Simulation summary

formula  symmetry  case  functional  result  experiment
orthorhombic Mo3Mn3B8  Pmm2, No. 25  -  r2SCAN meta-GGA  formation energy per atom -0.44 eV per atom  -
MnP-type NiSi  Pnma  (111) surface, no spin  r2SCAN meta-GGA  electron work function 4.74 eV  NiSi (Pnma): work function 4.82 eV
Al32Sb16P15N  I-4  -  DD-RSH-CAM with spin-orbit coupling  theoretical electronic band gap 1.61 eV  -
monoclinic Cu2NiSiO5  C2/m, No. 12  -  r²SCAN+U  K0 132 GPa  -